Simulation summary

* amorphous Ga2O3, Ga atom (bonded to 6 O; 3.31 Å from the defect) at an O vacancy with one H 2.5 Å away (charge -1; as H on metal; the missing O was bonded to 3 Ga; the metals nearest to the vacant site are Ga at 1.1 Å, Ga at 1.6 Å, Ga at 2.5 Å, Ga at 3.1 Å and Ga at 3.4 Å): LAK on r2SCAN geometries (remark: such values missed their lab check; a learned potential made the glass; metals trap two of the electrons) ⁷¹Ga quadrupolar coupling constant C_Q 8.5 MHz
* InGaZnO$_{4}$ in the amorphous phase, Ga atom (bonded to 4 O; to 5 O without the defect; 3.63 Å from the defect) at interstitial H (charge -1; as H on metal; nearest metals Zn at 1.6 Å, In at 1.9 Å, Zn at 2.5 Å, Ga at 3.5 Å and Ga at 3.5 Å): LAK on r2SCAN geometries (remark: such values missed their lab check; a learned potential made the glass; usually not the lowest form at this charge) ⁷¹Ga quadrupolar coupling constant C_Q -24.3 MHz
* amorphous gallium zinc oxide with an atomic Ga:Zn ratio of 1:1, Ga atom (bonded to 5 O; 3.90 Å from the defect) at interstitial H (charge +1; as a hydroxyl; nearest metals Ga at 2.3 Å, Zn at 2.4 Å, Zn at 2.5 Å, Ga at 2.7 Å and Ga at 2.8 Å): LAK on r2SCAN geometries (remark: such values missed their lab check; a learned potential made the glass) ⁷¹Ga quadrupolar coupling constant C_Q -14.1 MHz
* amorphous oxide with a metal composition of In:Ga:Zn = 2:1:3, Ga atom (bonded to 5 O at 1.86 to 2.25 Å), defect-free, quenched sample 4: r2SCAN with semicore states (remark: such values missed their lab check; a learned potential made the glass) ⁷¹Ga quadrupolar coupling constant C_Q -12.9 MHz
* amorphous gallium zinc oxide with an atomic Ga:Zn ratio of 2:1, Ga atom (bonded to 5 O; 3.54 Å from the defect) at interstitial H (charge -1; as H on metal; nearest metals Ga at 1.6 Å, Ga at 3.3 Å, Ga at 3.4 Å, Ga at 3.5 Å and Ga at 3.5 Å): HSE06 on r2SCAN geometries (remark: such values missed their lab check; a learned potential made the glass; usually not the lowest form at this charge) ⁷¹Ga quadrupolar coupling constant C_Q -18.1 MHz
* amorphous oxide with a metal composition of In:Ga:Zn = 1:4:1, Ga atom (bonded to 4 O; 3.81 Å from the defect) at an O vacancy holding one H (charge -1; as H on metal; the missing O was bonded to 1 In and 2 Ga; nearest metals Ga at 1.8 Å, Ga at 2.0 Å, In at 2.5 Å, Zn at 3.3 Å and Ga at 3.4 Å): LAK on r2SCAN geometries (remark: such values missed their lab check; a learned potential made the glass; it may ionize in a larger cell; metals trap two of the electrons, and in HSE06 such forms are almost never as stable as charge +1) ⁷¹Ga quadrupolar coupling constant C_Q 12.8 MHz
* amorphous In-Ga-Zn oxide (In:Ga:Zn = 4:2:3), Ga atom (bonded to 4 O; 3.43 Å from the defect) at an O vacancy (charge +2; the missing O was bonded to 1 In, 1 Ga and 1 Zn; nearest metals In at 2.3 Å, Zn at 2.7 Å, Zn at 2.7 Å, Ga at 3.2 Å and Ga at 3.4 Å): HSE06 on r2SCAN geometries (remark: such values missed their lab check; a learned potential made the glass; includes a lasting rearrangement of the glass) ⁷¹Ga quadrupolar coupling constant C_Q 20.2 MHz
* amorphous indium gallium oxide with an atomic In:Ga ratio of 1:5, Ga atom (bonded to 5 O; 2.54 Å from the defect) at interstitial H (charge +1; as a hydroxyl; nearest metals Ga at 2.4 Å, Ga at 2.5 Å, Ga at 2.6 Å, Ga at 2.8 Å and Ga at 3.1 Å): r²SCAN (remark: such values missed their lab check; a learned potential made the glass; includes a lasting rearrangement of the glass) ⁷¹Ga quadrupolar coupling constant C_Q -14.0 MHz, electric field gradient asymmetry parameter 0.76
* amorphous In-Ga oxide (In:Ga = 1:2), Ga atom (bonded to 4 O; 3.80 Å from the defect) at an O vacancy holding one H (charge +1; as H on metal; the missing O was bonded to 1 In and 2 Ga; nearest metals Ga at 1.7 Å, In at 2.0 Å, Ga at 2.6 Å, Ga at 3.3 Å and In at 3.4 Å): r²SCAN (remark: such values missed their lab check; a learned potential made the glass) ⁷¹Ga quadrupolar coupling constant C_Q 9.5 MHz, electric field gradient asymmetry parameter 0.26
* amorphous gallium zinc oxide with an atomic Ga:Zn ratio of 5:1, Ga atom (bonded to 4 O; 1.56 Å from the defect) at an O vacancy (charge +2; the missing O was bonded to 3 Ga; nearest metals Ga at 1.6 Å, Ga at 2.2 Å, Ga at 2.6 Å, Ga at 3.3 Å and Ga at 3.4 Å): r²SCAN (remark: such values missed their lab check; a learned potential made the glass; includes a lasting rearrangement of the glass) ⁷¹Ga quadrupolar coupling constant C_Q 20.1 MHz, electric field gradient asymmetry parameter 0.80
* amorphous gallium zinc oxide with an atomic Ga:Zn ratio of 1:2, Ga atom (bonded to 4 O at 1.83 to 1.87 Å), defect-free, quenched sample 7: r2SCAN with semicore states (remark: such values missed their lab check; a learned potential made the glass) ⁷¹Ga quadrupolar coupling constant C_Q -8.2 MHz
* amorphous In-Ga-Zn oxide (In:Ga:Zn = 2:3:1), Ga atom (bonded to 4 O; 3.30 Å from the defect) at interstitial H (charge -1; as a hydroxyl; nearest metals Ga at 2.3 Å, In at 2.7 Å, In at 2.8 Å, In at 3.1 Å and Ga at 3.2 Å): LAK on r2SCAN geometries (remark: such values missed their lab check; a learned potential made the glass; it may ionize in a larger cell; metals trap two of the electrons, and in HSE06 such forms are almost never as stable as charge +1) ⁷¹Ga quadrupolar coupling constant C_Q 18.9 MHz
* amorphous In-Ga-Zn oxide (In:Ga:Zn = 5:1:3), Ga atom (bonded to 5 O; 3.67 Å from the defect) at an O vacancy holding one H (charge -1; as H on metal; the missing O was bonded to 3 In and 1 Zn; nearest metals In at 1.6 Å, In at 2.0 Å, Zn at 2.1 Å, In at 2.7 Å and In at 3.4 Å): HSE06 on r2SCAN geometries (remark: such values missed their lab check; a learned potential made the glass; it may ionize in a larger cell; metals trap two of the electrons, and in HSE06 such forms are almost never as stable as charge +1) ⁷¹Ga quadrupolar coupling constant C_Q -25.6 MHz
* amorphous In-Ga-Zn oxide (In:Ga:Zn = 1:2:1), Ga atom (bonded to 5 O; to 4 O without the defect; 2.34 Å from the defect) at interstitial H (charge -1; as a hydroxyl; nearest metals Ga at 2.3 Å, Ga at 2.3 Å, Zn at 2.8 Å, Zn at 3.0 Å and In at 3.0 Å): r²SCAN (remark: such values missed their lab check; a learned potential made the glass; metals trap two of the electrons, and in HSE06 such forms are almost never as stable as charge +1; includes a lasting rearrangement of the glass) ⁷¹Ga quadrupolar coupling constant C_Q 17.3 MHz, electric field gradient asymmetry parameter 0.40
* amorphous oxide with a metal composition of In:Ga:Zn = 1:1:2, Ga atom (bonded to 4 O at 1.83 to 1.91 Å) (the higher in coupling of 2 such), defect-free, quenched sample 8: r2SCAN with semicore states (remark: such values missed their lab check; a learned potential made the glass) ⁷¹Ga quadrupolar coupling constant C_Q -8.3 MHz
* amorphous gallium zinc oxide with an atomic Ga:Zn ratio of 1:5, Ga atom (bonded to 4 O; 3.70 Å from the defect) at interstitial H (charge -1; as H on metal; nearest metals Zn at 1.6 Å, Zn at 1.7 Å, Zn at 2.5 Å, Zn at 3.0 Å and Ga at 3.0 Å): r²SCAN (remark: such values missed their lab check; a learned potential made the glass; usually not the lowest form at this charge; includes a lasting rearrangement of the glass) ⁷¹Ga quadrupolar coupling constant C_Q -12.6 MHz, electric field gradient asymmetry parameter 0.42
* amorphous oxide with a metal composition of In:Ga:Zn = 3:1:1, Ga atom (bonded to 5 O; 3.94 Å from the defect) at an O vacancy holding one H (charge -1; as H on metal; the missing O was bonded to 2 In and 2 Zn; nearest metals Zn at 1.9 Å, In at 2.2 Å, In at 2.3 Å, Zn at 2.3 Å and Zn at 3.0 Å): r²SCAN (remark: such values missed their lab check; a learned potential made the glass; it may ionize in a larger cell; metals trap two of the electrons, and in HSE06 such forms are almost never as stable as charge +1) ⁷¹Ga quadrupolar coupling constant C_Q 13.8 MHz, electric field gradient asymmetry parameter 0.52
* amorphous oxide with a metal composition of In:Ga:Zn = 2:1:2, Ga atom (neighbours O at 1.79, 1.82, 1.84 and 1.90 Å; nearest metal In at 2.83 Å; 2.52 Å from the defect) at an O vacancy (charge +2; the missing O was bonded to 2 In, 1 Ga and 1 Zn; nearest metals Zn at 2.0 Å, Ga at 2.5 Å, In at 2.6 Å, In at 2.7 Å and Ga at 2.8 Å): r²SCAN (remark: such values missed their lab check; a learned potential made the glass) ⁷¹Ga quadrupolar coupling constant C_Q 18.1 MHz, electric field gradient asymmetry parameter 0.85
* amorphous In-Ga oxide (In:Ga = 2:1), Ga atom (bonded to 4 O at 1.80 to 1.97 Å), defect-free, quenched sample 5: LAK on r2SCAN geometries (remark: such values missed their lab check; a learned potential made the glass) ⁷¹Ga quadrupolar coupling constant C_Q 30.9 MHz
* amorphous In-Ga-Zn oxide (In:Ga:Zn = 1:3:2), Ga atom (bonded to 4 O at 1.85 to 1.87 Å), defect-free, quenched sample 8: r2SCAN with semicore states (remark: such values missed their lab check; a learned potential made the glass) ⁷¹Ga quadrupolar coupling constant C_Q -11.7 MHz